Formula & Symmetry & Case & Theory & Remark & Total magnetic moment per atom [Bohr magnetons per atom] \\
\hline
FeMnO$_{8}$Ti$_{4}$ & F$\bar{4}$3m & - & DFT-PBEsol & - & 0.48 \\
Ag$_{3}$Cd$_{2}$Eu & Cmmm & - & LDA (VWN) & - & 1.18 \\
MoS$_{4}$V & P$\bar{6}$m2 & biaxial ε$_{∥}$ = -0.5%, (0001) plane & DFT (LDA) & - & 0.00 \\
SeTeV & - & freestanding sheet & HSEsol & - & 0.33 \\
CoFe$_{4}$NiPd$_{2}$ & R3m & - & DFT-r2SCAN & - & 1.88 \\
BeCo & Pm$\bar{3}$m & - & DFT-r2SCAN & - & 0.34 \\
FeMn$_{2}$Pd$_{9}$ & P4/mmm & - & r²SCAN+rVV10 & - & 1.22 \\
Sr2FeTaO6 & P4/mmm & - & DFT-PBEsol & - & 0.35 \\
Co$_{2}$NiRh & P3m1 & - & revTPSS & - & 1.20 \\
Cl$_{6}$LaPr & P$\bar{6}$ & biaxial ε$_{∥}$ = +0.8%, (0001) plane & DFT-HSE06 & - & 0.25 \\
HfVCSi & R3m & - & WC & doubtful: the smearing may have much effect on the result & 0.00 \\
Ba2RuNbO6 & P4/mmm & +3% biaxial strain in the (110) plane, other dimensions held & LDA (VWN) & - & 0.07 \\
Eu$_{2}$In$_{2}$O$_{2}$S$_{3}$ & C2/m & - & PBE+U & - & 1.56 \\
AgCrGeO$_{4}$ & P6$_{2}$22 & - & DFT-r2SCAN & - & 0.43 \\
ZrCoH3 & Cmcm & spins ferromagnetic & DFT-PBEsol & - & 0.07 \\
CoCuTi$_{2}$ & P4/mmm & biaxial ε$_{∥}$ = +1%, (100) plane & DFT-PBEsol & - & 0.07 \\
Ag4VFe3O8 & P1 & - & PBE+U & - & 0.19 \\
O$_{6}$RuSr$_{2}$Ti & P4/mmm & - & DFT-r2SCAN & - & 0.20 \\
O$_{4}$TiV & Cmmm & - & SCAN & - & 0.17 \\
TmLi2In & Fm-3m & on the lattice of TmAu2In & DFT-PBEsol & - & 0.37 \\
TiFeCoPt & P4mm & +1% uniaxial strain along [110] & DFT-PBE & - & 0.85 \\
orthorhombic CrO$_{3}$Y & - & biaxial ε$_{∥}$ = +3%, (001) plane & DFT-PBEsol & not the ground state & 0.60 \\
Eu2GaAl3 & R-3m & -1.5% biaxial strain in the (0001) plane & DFT-PBEsol & - & 2.32 \\
Ga$_{2}$InSb$_{4}$Ti & Pmm2 & lattice fixed to that of InGa$_{2}$AlSb$_{4}$ & DFT-PBEsol & - & 0.12 \\